Simulation summary

crystal, symmetry, method, result, experimental value
MgMn3TiO8, "C2/m, No. 12", r²SCAN+U, magnesium electric field gradient (Vzz) 0.74 ×10²¹ V/m²; quadrupole asymmetry parameter for magnesium 0.44; abs(CQ) for Mg 3.58 MHz; highest NQR transition frequency for Mg 1.04 MHz; titanium electric field gradient (Vzz) 5.62 ×10²¹ V/m²; quadrupole asymmetry parameter for titanium 0.47, -
BaCu2GaAl2, "Cmcm, No. 63", r²SCAN, modulus of rigidity (G) 52.2 GPa; modulus of elasticity 127 GPa; Poisson's coefficient ν 0.21; ρ 5.67 g/cm3; K 73.5 GPa; universal anisotropic index 0.14, -
MgPd2Al5, "Immm, No. 71", r²SCAN, plasma frequency 5.61 eV; RMS Fermi velocity 7.66 ×10⁵ m/s; ρ·λ 12.8 ×10⁻¹⁶ Ω m²; smallest principal plasma frequency 4.88 eV; plasma frequency along the direction where it is highest 6.34 eV; resistivity–mean free path product along the best axis 10.1 ×10⁻¹⁶ Ω m², -
Ca3Ir2Ga4, "C2/m, No. 12", r²SCAN, plasma frequency 3.28 eV; RMS Fermi velocity 4.69 ×10⁵ m/s; ρ·λ 23.3 ×10⁻¹⁶ Ω m²; smallest principal plasma frequency 1.91 eV; plasma frequency along the direction where it is highest 4.30 eV; resistivity–mean free path product along the best axis 14.4 ×10⁻¹⁶ Ω m², -
CeY2NpO8, "Pmmm, No. 47", r²SCAN+U, cell volume per atom 12.7 Å^3/atom, -
BaAg2In4, Cmmm, r²SCAN, imaginary part of the dielectric constant due to interband transitions at 3 eV 10; imaginary part of the dielectric constant due to interband transitions at 5 eV 2.1, -
scheelite-type TbCrO4, -, r²SCAN+U, closest Cr–O contact distance 1.71 angstrom; closest Tb–O contact distance 2.34 angstrom, -
Mn9Au31, "P4/m, No. 83", r²SCAN, Mn-projected spin moment magnitude from a calculation with spin-orbit coupling 4.31 μB, -
V3Cr2Ga, P4/mmm, r²SCAN, C_abs/V of a small sphere in water (400–700 nm) 7.3 μm²/μm³; C_abs/V of a small sphere in water (700–1350 nm) 3.0 μm²/μm³, -
Hf2Hg, "I4/mmm, No. 139", r²SCAN, reflectance at a wavelength of 450 nm 52 %; reflectance at a wavelength of 550 nm 48 %; reflectance at a wavelength of 633 nm 50 %; reflectance at a wavelength of 650 nm 50 %, -
Ni3(PO4)2, "P21/c, No. 14", r²SCAN+U, closest P–O contact distance 1.51 angstrom; closest Ni–O contact distance 1.93 angstrom, -
tantalite (FeTa2O6), -, r²SCAN+U, Fe atomic magnetic moment μ(Fe) 3.45 μB, FeTa2O6 (P42/mnm): ordered moment 4.08 μB (for Fe)
Li2CeLuF8, "I-4, No. 82", r²SCAN+U, Ce atomic magnetic moment μ(Ce) 0.94 μB, -
C17H17BrO4, "P-1, No. 2", r²SCAN+rVV10 shifted to the HSE06 gap, refractive index n (λ → ∞) 1.70; high-frequency relative permittivity 2.88; refractive index at 589 nm 1.73; double refraction at long wavelengths 0.241; refractive-index anisotropy at 589 nm 0.272; Vd 28, -
KCeGaS4, "P21/m, No. 11", r²SCAN+rVV10 shifted to the HSE06 gap, calculated excess of the optical onset over the energy gap 0.01 eV; direct-transition absorption onset at α = 10 × 10⁴ cm⁻¹ 1.82 eV; α_dir(589 nm) 17 per μm; ideal solar conversion efficiency of a 0.5 micron thick PV cell without phonon-assisted absorption 32.6 %, -
SrMn(BO3)2, "R-3, No. 148", r²SCAN+U, ab-plane hole mass 3.7 m_0, -